Simulation summary

formula & space group & case & theory & remark & result \\
\hline
Ag4CdGe2S7 & Cc & Se-on-Ge substitution (SeGe) (site 2 of 2), 1 in 4 & AM05 & doubtful: it includes the strain energy of another functional's geometry & ΔE_sub 2.29 eV \\
Ag2Cu3 & I4/mmm & (101) surface, 8.2 Å film & PET-OMAD-S (machine-learned potential) & - & surface energy 1.53 J/m^2 \\
V2MoMn (110) & Fm-3m & 8.3 Å film & optB86b-vdW & - & WF 4.84 eV \\
Zn6S5Se & Pm & - & hybrid DFT (HSE06) & - & unit-cell edge length a 6.700 Å; length of lattice vector b 3.868 Å; unit-cell edge length c 9.476 Å \\
Mg2Ga2S2Se3 & P-3m1 & - & rVV10 & - & lowest optical-branch frequency at the BZ center (negative for an imaginary mode) 33.12 cm-1 \\
Ti4Pd & I4/mmm & W-on-Ti substitution (WTi) (next to 1 Pd and 13 Ti), 1 in 20 & r2SCAN+SOC & doubtful: it includes the strain energy of another functional's geometry & ΔE_sub -0.32 eV \\
Sr3PbO4 & Pm-3m & - & SCAN & - & mean atomic volume 17.2 Å³ per atom \\
WReS4 & - & Se-on-S substitution (SeS) (site 3 of 4) in a sheet, 1 in 24 & DFT (r2SCAN) & - & unit-cell edge length a 6.468 Å; length of lattice vector b 6.467 Å; thickness d from the bottommost to the topmost atom 3.545 Å; average distance from the dopant site to its 3 nearest neighbors 2.578 Å; per-atom area change ΔA/A0 0.383 % \\